Computed values

Task: estimate the r2SCAN with spin–orbit coupling result for Ba₉Ge₄O (space group I4/m) (remark: The undoped crystal's own electrons and holes change the coefficient by 10 μV/K or more up to 10¹⁸ per cm³ at 300 K, up to 10²⁰ at 600 K and up to 10²⁰ at 900 K, and the second set's often at heavier doping and lower temperature too. Those values, of which some even have their sign reversed, hang on the gap, and on giving electrons and holes the same relaxation time. r2SCAN usually makes a gap too narrow. HSE06 gives these bands a gap of 0.39 eV).
Answer: intrinsic S at T = 300 K (DOS scattering model) -510 μV/K, intrinsic S at T = 600 K (DOS scattering model) -273 μV/K and intrinsic S at T = 900 K (DOS scattering model) -193 μV/K

Q: What does r²SCAN give for BaPd (space group Cmcm) (remark: may be too low, without LO-TO splitting)?
A: The phonon cut-off frequency ν_max is 121 cm^-1.

Q: What does r2SCAN and HSE06 give for berthierite (FeSb₂S₄)?
A: The frequency ω of the strongest infrared-active mode is 108 cm^-1, the integrated molar absorption coefficient of the strongest IR band is 655 km/mol, the sum of IR intensities is 3521 km/mol and the highest polar LO phonon frequency is 354 cm^-1.

Q: What does r2SCAN+rVV10 give for ZnPt₃O₈ (space group R3̄m)?
A: The vibrational free energy at 50 K is 71 meV per atom, the vibrational free energy at 100 K is 70 meV per atom, the vibrational free energy at 200 K is 61 meV per atom, the vibrational free energy at 298 K is 45 meV per atom, the vibrational free energy at 600 K is -37 meV per atom and the vibrational free energy at 1000 K is -200 meV per atom.